Compound  Symmetry  Case  Method  Remark  Result
Hf2RhZn(110) surface  P4/mmm  film thickness 9.3 Å  DFT-PBEsol  -  work function φ 4.26 eV
Ni6AgS8  R-3  Cl substituting for S (next to 1 Ag and 3 Ni), 1 in 16  PBEsol+DMFT  -  largest persistent d-electron local moment in the paramagnet 0.238 Bohr magnetons; maximum instantaneous local moment of a d shell 1.092 Bohr magnetons
Ba2IrPt3Ge4  P-4m2  Cs substituting for Ba, 1 in 8  r2SCAN+SOC  doubtful: the cells may differ in a second way, such as a distortion that only some of them made, so their differences needn't come from the stated change  D(E) averaged from about 0.4 eV below to about 0.4 eV above EF 0.515 states/eV per atom
Y4C5  Pbam  P substituting for C (site 1 of 3), 1 in 20  r2SCAN+rVV10  doubtful: the cells may differ in a second way, such as a distortion that only some of them made, so their differences needn't come from the stated change  D(E) averaged from about 0.4 eV below to about 0.4 eV above EF 0.316 states/eV per atom
ordered CdS0.8Se0.2  I-4  -  DFT-r2SCAN  -  hole conductivity effective mass (directional harmonic mean) 0.328 m_0
CsCl-type VRu  -  tungsten replacing vanadium (W_V), sublattice concentration 1/16  r2SCAN+rVV10  -  D(E) averaged from about 0.4 eV below to about 0.4 eV above EF 1.275 states/eV per atom
Sc4PdGa3  P4/mmm  (110) surface, 4.7 Å film  DFT-HSE06  doubtful: it includes the strain energy of another functional's geometry  E_surf 1.30 J m⁻²
Rb (rubidium)  -  (001)-oriented film, about 11 Å thick, with sodium in place of the outermost rubidium  DFT-r2SCAN  -  work function φ 2.59 eV
Ru3NiAl6  Amm2  -  DFT-PBEsol  -  formation energy per atom -0.63 eV atom⁻¹
KAuSe  Cmcm  (010) surface, 16.3 Å film  DFT-r2SCAN  -  E_surf 0.23 J m⁻²
Ti3Ta3Ge4  C2  arsenic replacing germanium (As_Ge) (site 2 of 3), sublattice concentration 1/12  BLYP  -  D(E) averaged from about 0.4 eV below to about 0.4 eV above EF 0.413 states/eV per atom
CaPtGa(11-20) surface  P-6m2  film thickness 10.7 Å  DFT-HSE06  -  theoretical band-gap energy 0.00 eV
HfZr2N(11-20) surface  R-3m  film thickness 8.0 Å  DFT-HSE06  doubtful: it includes the strain energy of another functional's geometry  E_surf 2.03 J m⁻²
WNbS4  P-6m2  neutral niobium monovacancy (V_Nb), supercell size: 24 atoms, reference: pure elements  PET-OMAD-S (machine-learned potential)  doubtful: it includes the strain energy of another functional's geometry  defect formation energy 5.90 eV
TiCo2Si  -  (110)-oriented film, thickness ≈ 8 Å  PBEsol+DMFT  -  largest persistent d-electron local moment in the paramagnet 0.288 Bohr magnetons; maximum instantaneous local moment of a d shell 1.590 Bohr magnetons; quasiparticle mass enhancement 1.443
HfTiTaPd(110) surface  P4mm  film thickness 9.1 Å  DFT-HSE06  -  work function φ 4.12 eV
MnCo8  I4/mmm  -  DFT-HSE06  -  theoretical band-gap energy 0.00 eV
AgSn4  C2/m  neutral silver monovacancy (V_Ag), 30 atoms per supercell  DFT-PBEsol  -  D(E) averaged from about 0.4 eV below to about 0.4 eV above EF 0.460 states/eV per atom
LiRuPb2O6  P21/c  Cl substituting for O (site 3 of 3), 1 in 24  DFT-r2SCAN  -  substitution energy E_sub 1.02 eV
UCuGe(11-20) surface  P-6m2  film thickness 4.1 Å  DFT-PBEsol  -  average nearest-neighbor distance 2.630 angstrom; separation of the film's two opposite outermost atomic planes 2.405 angstrom; shortest interatomic contact 2.541 angstrom
M-type lutetium tantalate  C2/c  platinum replacing tantalum (Pt_Ta), sublattice concentration 1/4  AM05  doubtful: it includes the strain energy of another functional's geometry  substitution energy E_sub 10.13 eV
AuAg4In(11-20) surface  P3m1  film thickness 4.4 Å  DFT-PBEsol  doubtful  D(E) averaged from about 0.2 eV below to about 0.2 eV above EF 0.374 states/eV per atom
K2Cd2STeSe  Cm  -  SevenNet-l3i5 (machine-learned potential)  -  atomic volume 33.2 A^3/atom
ordered In0.625Al0.375As  P222  neutral aluminum on the indium site (Al_In) (site 4 of 4), supercell size: 32 atoms, reference: pure elements  DFT-PBEsol  -  defect formation energy -0.39 eV